Simulation summary

| compound | system | method | remark | result |
|---|---|---|---|---|
| Cu (111), bare | reaction TiI4 → TiI3* + I* at a full inhibitor layer of butanethiol (bound by BuSH → C4H9S* + ½ H2; 6.1 per nm²), less one molecule per cell,, 1.48 nm² cell, gas at 10 Pa | transition-state theory on r2SCAN+rVV10 | not checked against measurements; an inhibitor lifts off the surface, over an unknown barrier; from a constrained structure, not a true saddle; includes a rearrangement of the surface; other bonds change too; the inhibitors move aside, over an unknown barrier; the product can fall back, so it assumes a further step that takes 1 s; the top may be a constrained point on the way into the layer; with estimated vibrations | log10 of the net rate per site in s⁻¹, ignoring competing reactions (250 °C) -9.1; log10 of the net rate per site in s⁻¹, ignoring competing reactions (400 °C) -10.0; log10 of the net rate per site in s⁻¹, ignoring competing reactions (550 °C) -10.5 |
| Ru (0001), bare | reaction Ru(tmm)(CO)3 → C7H5O3Ru* + H* (by C-H scission; Ru(tmm)(CO)3 = tricarbonyl(trimethylenemethane)ruthenium) at a full inhibitor layer of FC6H4NH2 (bound by FC6H4NH2 → C6H5NF* + ½ H2; 2.5 per nm²), less one molecule per cell,, 1.57 nm² cell, gas at 10 Pa | transition-state theory on optB88-vdW//r2SCAN+rVV10 | not checked against measurements; from a constrained structure, not a true saddle; the rate leaves out the wait in a deeper state, so may be far too fast; the top may be a constrained point on the way into the layer; with estimated vibrations | log10 of the net rate per site in s⁻¹, ignoring competing reactions (150 °C) -2.0; log10 of the net rate per site in s⁻¹, ignoring competing reactions (250 °C) -2.0; log10 of the net rate per site in s⁻¹, ignoring competing reactions (350 °C) -1.9 |
| methylated amorphous SiO2 (a model of SiOCH), with 2.8 Si-CH3 and 1.4 OH per nm², carrying the product of O-H* + Mo(NMe2)4 → O-Mo(NMe2)3* + HNMe2 | reaction Mo(NMe2)3* + H2 → MoH(NMe2)2* + HNMe2, 1.45 nm² cell, gas at 10 Pa | transition-state theory on rev-vdW-DF2//r2SCAN+rVV10 | not checked against measurements; a bond of the adsorbed molecule is much longer than in the gas; a structure isn't fully relaxed; one patch of a glass that a learned potential made; the reference surface isn't in its lowest form; the reference surface relaxed to a lower form; the slab may have a lower form | log10 of the net rate per site in s⁻¹, ignoring competing reactions (150 °C) -10.6; log10 of the net rate per site in s⁻¹, ignoring competing reactions (250 °C) -8.2; log10 of the net rate per site in s⁻¹, ignoring competing reactions (350 °C) -6.6; log10 of the net rate per site in s⁻¹, ignoring competing reactions (450 °C) -5.4 |
| Si(100)-(2×1), with one H on each dimer atom, carrying the product of Si-H* + Ru(C6H6)(chd) → Si-Ru(C6H6)(chd·H)* | reaction Ru(C6H6)(chd·H)* + H2 → Ru(chd·H)(H2)* + C6H6 (with the co-reactant's H-H bond parted), 1.18 nm² cell, gas at 10 Pa | transition-state theory on optB88-vdW//r2SCAN+rVV10 | not checked against measurements; a higher saddle may lie on the way; a lower path may exist; with estimated vibrations | log10 of the net rate per site in s⁻¹, ignoring competing reactions (150 °C) -6.0; log10 of the net rate per site in s⁻¹, ignoring competing reactions (250 °C) -4.1; log10 of the net rate per site in s⁻¹, ignoring competing reactions (350 °C) -2.7; log10 of the net rate per site in s⁻¹, ignoring competing reactions (450 °C) -1.8 |
| a-HfO2 with 6.7 OH groups per nm² after chemisorption of Ru(DMBD)(CO)3 as Ru(DMBD)(CO)2* with loss of CO | reaction Ru(dmbd)(CO)2* + H2 → RuH(CO)2(dmbd·H)*, 1.19 nm² cell, gas at 10 Pa | transition-state theory on ωB97M-V//r2SCAN+rVV10 | not checked against measurements; one patch of a glass that a learned potential made; the precursor's own reaction is doubtful | log10 of the net rate per site in s⁻¹, ignoring competing reactions (150 °C) -19.2; log10 of the net rate per site in s⁻¹, ignoring competing reactions (250 °C) -15.0; log10 of the net rate per site in s⁻¹, ignoring competing reactions (350 °C) -12.2; log10 of the net rate per site in s⁻¹, ignoring competing reactions (450 °C) -10.1 |
| bare TiN(100) | reaction Ru(cymene)(chd) → Ru(cymene)* + chd* (Ru(cymene)(chd) = (1,3-cyclohexadiene)(p-cymene)ruthenium) at a full inhibitor layer of butanethiol (bound by BuSH → C4H9S* + ½ H2; 5.6 per nm²), 1.78 nm² cell, gas at 10 Pa | transition-state theory on rev-vdW-DF2//r2SCAN+rVV10 | not checked against measurements; a structure isn't fully relaxed; a surface atom is drawn up, over an unknown barrier; from a constrained structure, not a true saddle; its electronic state is in doubt; the final products' energy is unknown; the inhibitors move aside, over an unknown barrier; the reference layer relaxed to a lower form; the top may be a constrained point on the way into the layer; with estimated vibrations | log10 of the net rate per site in s⁻¹, ignoring competing reactions (150 °C) -105.0; log10 of the net rate per site in s⁻¹, ignoring competing reactions (250 °C) -85.4; log10 of the net rate per site in s⁻¹, ignoring competing reactions (350 °C) -72.1 |
| W (110), bare | reaction MoCl5 → MoCl4* + Cl* at a full inhibitor layer of pinacolborane (bound by HBpin → BC6H12O2* + ½ H2; 2.7 per nm²), less one molecule per cell,, 1.48 nm² cell, gas at 10 Pa | transition-state theory on optB88-vdW//r2SCAN+rVV10 | not checked against measurements; from a constrained structure, not a true saddle; other bonds change too; with estimated vibrations | log10 of the net rate per site in s⁻¹, ignoring competing reactions (250 °C) 4.1; log10 of the net rate per site in s⁻¹, ignoring competing reactions (400 °C) 4.1; log10 of the net rate per site in s⁻¹, ignoring competing reactions (550 °C) 4.0 |
| amorphous MoO3, OH coverage 4.1 nm⁻² (native MoOx model) | reaction O-H* + MoCl5 → O-MoCl4* + HCl at a full inhibitor layer of bis(dimethylamino)dimethylsilane (bound by SiMe2(NMe2)2 + H* → SiC4H12N* + C2H7N; 2.0 per nm²), less one molecule per cell,, 1.46 nm² cell, gas at 10 Pa | transition-state theory on HSE06-D3(BJ)//r2SCAN+rVV10 | not checked against measurements; from a constrained structure, not a true saddle; one patch of a glass that a learned potential made; the reference layer relaxed to a lower form; the top may be a constrained point on the way into the layer; with estimated vibrations | log10 of the net rate per site in s⁻¹, ignoring competing reactions (250 °C) 4.1; log10 of the net rate per site in s⁻¹, ignoring competing reactions (400 °C) 4.1; log10 of the net rate per site in s⁻¹, ignoring competing reactions (550 °C) 4.0 |
| wurtzite-type CoO(0001) surface with a bridging OH coverage of 5.7 nm⁻² (model of the native oxide of Co) | reaction O-H* + Ru(tmm)(CO)3 → O-Ru(CO)3(tmm·H)* (Ru(tmm)(CO)3 = tricarbonyl(trimethylenemethane)ruthenium) at a full inhibitor layer of butylphosphonic acid (bound by BuPO3H2 → PC4H10O3* + H*; 2.8 per nm²), 1.40 nm² cell, gas at 10 Pa | transition-state theory on rev-vdW-DF2//r2SCAN+rVV10 | not checked against measurements; a higher saddle may lie on the way; a product has no bond to the surface, and might desorb; a surface atom is drawn up, over an unknown barrier; an unconfirmed saddle; other bonds change too; the product can fall back, so it assumes a further step that takes 1 s; the true top may be higher; this method nearly closes the oxide's gap; with estimated vibrations | log10 of the net rate per site in s⁻¹, ignoring competing reactions (150 °C) -9.6; log10 of the net rate per site in s⁻¹, ignoring competing reactions (250 °C) -10.4; log10 of the net rate per site in s⁻¹, ignoring competing reactions (350 °C) -10.9 |
| Mo (110), bare | reaction ZnEt2 → ZnEt* + Et* (ZnEt2 = diethylzinc) at a full inhibitor layer of butanethiol (bound by BuSH → C4H9S* + ½ H2; 5.9 per nm²), less one molecule per cell,, 1.54 nm² cell, gas at 10 Pa | transition-state theory on optB88-vdW//r2SCAN+rVV10 | not checked against measurements; from a constrained structure, not a true saddle; the product can fall back, so it assumes a further step that takes 1 s; the top may be a constrained point on the way into the layer; with estimated vibrations | log10 of the net rate per site in s⁻¹, ignoring competing reactions (150 °C) -0.8; log10 of the net rate per site in s⁻¹, ignoring competing reactions (250 °C) -2.3; log10 of the net rate per site in s⁻¹, ignoring competing reactions (350 °C) -4.1 |